When Al3MnBa [#221] is calculated with PBEsol+SOC (remark: doubtful), the mean density of states in a window of roughly ±0.4 eV centred on E_F is 0.450 states/eV per atom.
We ran MACE-MPA-0 (machine-learned potential) on AuCuMg8O10 [#83] and found that its mean atomic volume is 10 A^3/atom.